With LAK on r²SCAN geometries, we obtain for GaAlAs2 (P-4m2) with Cd on 12.5% of the Al sites (1.4×10²¹ cm⁻³) (ordered alloy, periodic array of neutral dopants, at the undoped r2SCAN lattice, no spin-orbit coupling) (remark: the same calculation in HSE06 missed its lab check) an increase in the optical absorption threshold energy of 0.096 eV.

With DFT-r2SCAN, we obtain for F-43m ZnSe containing 6.9×10²⁰ cm⁻³ of Na_Zn defects (3.12% of Zn sites) (periodically repeated neutral dopants, lattice constants fixed at the undoped r2SCAN values, no SOC) (remark: the same calculation in HSE06 missed its lab check) a Burstein–Moss shift ΔE_BM (undoped host, rigid bands, same hole concentration) of 0.272 eV, a plasma effective mass of holes (undoped host, rigid bands, same carrier density) of 0.695 m_0 and a bare plasma energy for the same number of holes in the rigid bands of the undoped host of 1.17 eV.

Calculations on F-43m InP with [Ca_In] = 1.2×10²¹ cm⁻³ (6.25% of In sites) (periodic dopant array, charge state q = 0, cell fixed to the undoped r2SCAN+rVV10 lattice, no SOC) with HSE06 on r²SCAN geometries (remark: this method missed its lab check) yield an increase in the optical absorption threshold energy of 0.633 eV, a hole optical mass of 0.679 m_0 and an unscreened plasma energy ħω_p of 1.58 eV.

With DFT-r2SCAN, we obtain for bromine-doped SnO2 (P42/mnm) with [Br_O] = 5.7×10²⁰ cm⁻³ (1.04% of that sublattice) (periodically repeated neutral impurities of C_2v symmetry, r2SCAN lattice of the pure host, spin-orbit coupling not included) (remark: the same calculation in HSE06 missed its lab check; another form is close in energy, and other methods may prefer it) a Burstein–Moss shift of the undoped host at the same electron concentration in the rigid-band approximation of 1.027 eV, an optical effective mass for the same electron doping modeled by a rigid Fermi-level shift in the undoped host of 0.344 m_0 and an unscreened plasmon energy of the undoped host at matched electron density in the rigid-band approximation (RBA) of 1.52 eV.

Calculations on F-43m InSb containing 9.0×10²⁰ cm⁻³ of Si_Sb defects (6.25% of Sb sites) (periodic dopant array, charge state q = 0, cell fixed to the undoped r2SCAN+rVV10 lattice, no SOC) with TASK on r²SCAN geometries (remark: the same calculation in HSE06 missed its lab check) yield a Burstein–Moss shift ΔE_BM (undoped host, rigid bands, same hole concentration) of 0.624 eV, a plasma effective mass of holes (undoped host, rigid bands, same carrier density) of 0.387 m_0 and a bare plasma energy for the same number of holes in the rigid bands of the undoped host of 1.79 eV.

With TASK on r²SCAN geometries, we obtain for F-43m GaSb with [Cd_Ga] = 1.1×10²¹ cm⁻³ (6.25% of Ga sites) (periodic dopant array, charge state q = 0, cell fixed to the undoped r2SCAN+rVV10 lattice, no SOC) (remark: the same calculation in HSE06 missed its lab check) a Burstein–Moss shift ΔE_BM (undoped host, rigid bands, same hole concentration) of 0.732 eV, a plasma effective mass of holes (undoped host, rigid bands, same carrier density) of 0.334 m_0 and a bare plasma energy for the same number of holes in the rigid bands of the undoped host of 2.13 eV.

With DFT-r2SCAN, we obtain for F-43m ZnTe containing 2.8×10²⁰ cm⁻³ of P_Te defects (1.56% of Te sites) (periodic dopant array, charge state q = 0, cell fixed to the undoped r2SCAN+rVV10 lattice, no SOC) (remark: the same calculation in HSE06 missed its lab check) an increase in the optical absorption threshold energy of 0.174 eV, a hole optical mass of 0.520 m_0 and an unscreened plasma energy ħω_p of 0.858 eV.

With HSE06 on r²SCAN geometries, we obtain for Cd-doped GaAlAs2 (P-4m2, 6.25% of Ga sites substituted, 6.8×10²⁰ cm⁻³) (neutral dopants arranged periodically in an ordered alloy, fixed undoped r2SCAN cell, without spin-orbit interaction) (remark: this method missed its lab check) a Burstein–Moss shift ΔE_BM (undoped host, rigid bands, same hole concentration) of 0.254 eV, a plasma effective mass of holes (undoped host, rigid bands, same carrier density) of 0.470 m_0 and a bare plasma energy for the same number of holes in the rigid bands of the undoped host of 1.42 eV.

With LAK on r²SCAN+rVV10 geometries, we obtain for γ-InSe (R3m) with Cd on 3.12% of the In sites (5.3×10²⁰ cm⁻³) (bulk layered crystal, periodic array of neutral dopants, site beside 3 Se and 1 In (in its layer's lower half, along z), at the undoped r2SCAN+rVV10 lattice, site symmetry 3m, no spin-orbit coupling) (remark: the same calculation in HSE06 missed its lab check; another form is close in energy, and other methods may prefer it) a Burstein–Moss shift ΔE_BM (undoped host, rigid bands, same hole concentration) of 0.598 eV, a plasma effective mass of holes (undoped host, rigid bands, same carrier density) of 0.560 m_0 and a bare plasma energy for the same number of holes in the rigid bands of the undoped host of 1.14 eV.

Calculations on GaAlAs2 (P-4m2) with C on 3.12% of the As sites (6.8×10²⁰ cm⁻³) (ordered alloy, periodic array of neutral dopants, at the undoped r2SCAN lattice, no spin-orbit coupling) with HSE06 on r²SCAN geometries (remark: this method missed its lab check) yield a Burstein–Moss shift ΔE_BM (undoped host, rigid bands, same hole concentration) of 0.254 eV, a plasma effective mass of holes (undoped host, rigid bands, same carrier density) of 0.470 m_0 and a bare plasma energy for the same number of holes in the rigid bands of the undoped host of 1.42 eV.

With DFT-r2SCAN, we obtain for hexagonal wurtzite CdS (P6₃mc) containing 2.8×10²⁰ Cl per cm³ on S sites, 1.39% of them (periodic dopant array, charge state q = 0, cell fixed to the undoped r2SCAN+rVV10 lattice, no SOC) (remark: the same calculation in HSE06 missed its lab check) a Burstein–Moss shift of the undoped host at the same electron concentration in the rigid-band approximation of 0.768 eV, an optical effective mass for the same electron doping modeled by a rigid Fermi-level shift in the undoped host of 0.305 m_0 and an unscreened plasmon energy of the undoped host at matched electron density in the rigid-band approximation (RBA) of 1.12 eV.

Calculations on Zr-substituted Zn2SnO4 (P4122) (3.12% Zn-site substitution, [Zr] = 7.7×10²⁰ cm⁻³) (periodic supercell, dopant charge state q = 0, site next to 6 O, undoped r2SCAN cell parameters, site point group 2, SOC not included) with LAK on r²SCAN geometries (remark: the same calculation in HSE06 missed its lab check; another form is close in energy, and other methods may prefer it) yield a Burstein–Moss shift of the undoped host at the same electron concentration in the rigid-band approximation of 1.357 eV, an optical effective mass for the same electron doping modeled by a rigid Fermi-level shift in the undoped host of 0.466 m_0 and an unscreened plasmon energy of the undoped host at matched electron density in the rigid-band approximation (RBA) of 2.14 eV.